Computed values

Compound; Space group; Functional; Result
BeZn3O4; P-4m2; MACE-MPA-0+D3(BJ) (machine-learned potential); "G_Hill 52.20 GPa; Young's modulus E in the Hill approximation 140.0 GPa; elastic stiffness c11 232.2 GPa; elastic stiffness c12 67.88 GPa; elastic stiffness c13 130.1 GPa; elastic stiffness c33 203.7 GPa"
Sr2PdGe; Amm2; PET-MAD-S 1.6 (machine-learned potential); "G_Hill 19.21 GPa; Young's modulus E in the Hill approximation 50.40 GPa; ν (Hill average) 0.311; longitudinal sound velocity vl (polycrystalline) 3.709 km/s; speed of sound (shear waves, polycrystal) 1.941 km/s; Debye temperature derived from elastic moduli 210.8 K"
HfNb3C2N2; Pmmm; PET-MAD-S 1.6 (machine-learned potential); "G_Hill 136.0 GPa; Young's modulus E in the Hill approximation 346.7 GPa; ν (Hill average) 0.274; longitudinal sound velocity vl (polycrystalline) 6.846 km/s; speed of sound (shear waves, polycrystal) 3.818 km/s; Debye temperature derived from elastic moduli 563.5 K"
VFeCoZn; F-43m; SevenNet-l3i5 (machine-learned potential); "G_Hill 34.54 GPa; Young's modulus E in the Hill approximation 98.83 GPa; elastic stiffness c11 252.2 GPa; elastic stiffness c12 231.5 GPa; elastic stiffness c44 72.59 GPa; ν (Hill average) 0.431"
GaPS2Se2; C2; PET-OMat-S+D3(BJ) (machine-learned potential); "G_Hill 18.65 GPa; Young's modulus E in the Hill approximation 46.81 GPa; ν (Hill average) 0.255; longitudinal sound velocity vl (polycrystalline) 3.859 km/s; speed of sound (shear waves, polycrystal) 2.213 km/s; Debye temperature derived from elastic moduli 255.7 K"
Mg5ZnS2Te4; Cm; PET-OMat-S+D3(BJ) (machine-learned potential); "G_Hill 14.89 GPa; Young's modulus E in the Hill approximation 40.14 GPa; highest phonon frequency at q = 0 for the cell used in the calculation 347.8 cm⁻¹; mixing energy relative to Zn3STe2 and Mg3STe2 in the Imm2 structure 19.80 meV per atom; ν (Hill average) 0.348; longitudinal sound velocity vl (polycrystalline) 4.138 km/s"
LaPdIrGe2; I-4m2; SevenNet-0 (machine-learned potential); "G_Hill 25.74 GPa; Young's modulus E in the Hill approximation 71.66 GPa; elastic stiffness c11 151.9 GPa; elastic stiffness c12 74.61 GPa; elastic stiffness c13 97.64 GPa; elastic stiffness c33 159.1 GPa"
Cu2Al2STe3; C2; PET-MAD-S 1.6 (machine-learned potential); "G_Hill 26.32 GPa; Young's modulus E in the Hill approximation 68.65 GPa; ν (Hill average) 0.304; longitudinal sound velocity vl (polycrystalline) 4.332 km/s; speed of sound (shear waves, polycrystal) 2.299 km/s; Debye temperature derived from elastic moduli 262.2 K"